According to LDA, Cd$_{3}$STe$_{3}$Zn in R3m (remark: doubtful: the gap is so narrow that the bands may be inverted) has a hole effective mass m$_{h}$* harmonically averaged over directions of 0.094 m0. At the PBEsol level, AuCsSe$_{3}$U(110) in Cmcm (4.0 Å slab) shows a surface energy per unit area of 0.57 J m-2. According to PBEsol, Ta substituting for V in VAl4O7 in Cmcm (1 in 4) (remark: doubtful: the moment doesn't fit the electron count, so bands are partly filled on this k-mesh) has a net spin magnetization integrated over the cell of 6.317 μ_B and a max. atomic spin moment m$_{s}$ of 2.265 μ_B. According to HSE06, a neutral Nb vacancy (V$_{Nb}$) in Li$_{5}$NbO$_{5}$ in C2/c (44 atoms per supercell) has a calculated maximum gap around the Fermi energy of 1.968 eV, a calculated gap between the highest occupied and lowest unoccupied levels of 1.968 eV, a net spin magnetization integrated over the cell of 3 μ_B and a max. atomic spin moment m$_{s}$ of 0.771 μ_B. At the PBEsol level, Zn substituting for Sc (site 1 of 3) in InSc3O6 in Cm (16.7% Zn) shows a calculated maximum gap around the Fermi energy of 3.318 eV and a calculated gap between the highest occupied and lowest unoccupied levels of 0.000 eV. According to OFR2, Hf replacing Zr (Hf$_{Zr}$) in Al$_{4}$NbZr in F-43m (1 out of 4) has a density of states within about 0.4 eV of the Fermi energy of 0.422 states/eV per atom. At the HSE06 level, BiInO$_{2}$(10-10) in P6$_{3}$/mmc (5.8 Å slab) shows a work function Φ of 3.76 eV. According to PET-OMat-S (machine-learned potential), AgInSnZr in Pmmm has an average volume per atom of 21.4 Å3/atom. At the HSE06 level, the (11-20) surface of Y3Bi2S in P-3m1 (8.4 Å film) (remark: doubtful) shows a work function Φ of 3.52 eV. According to TM, the (110) surface of CrNi5 in P4/mmm (6.9 Å film) (remark: doubtful: it includes the strain energy of another functional's geometry) has a surface energy per unit area of 3.03 J m-2. According to MS0, RuSeTe(001) in P2$_{1}$3 (6.2 Å slab) has an ionisation energy of 5.03 eV. At the r²SCAN+rVV10 level, PtS$_{2}$Se$_{4}$Sn$_{2}$ in P3m1 shows an a of 3.730 Å and a c-axis lattice parameter of 17.58 Å. At the PBEsol level, MoN$_{3}$Ta$_{2}$(11-20) in P-6m2 (7.3 Å slab) shows a surface energy per unit area of 2.78 J m-2. According to SOGGA11, MnNi$_{2}$RhSe$_{8}$ in C2/m (remark: not the ground state) has a density of states within about 0.4 eV of the Fermi energy of 0.487 states/eV per atom, a spin polarisation near the Fermi level of -9.55 % and a max. atomic spin moment m$_{s}$ of 2.789 μ_B. According to PBEsol, TiW$_{3}$(010) in Immm (8.9 Å slab) has a density of states within about 0.2 eV of the Fermi energy of 0.948 states/eV per atom. According to PBEsol, Co$_{6}$V$_{7}$(10-11) in R-3m (4.0 Å slab) has a density of states within about 0.2 eV of the Fermi energy of 1.745 states/eV per atom.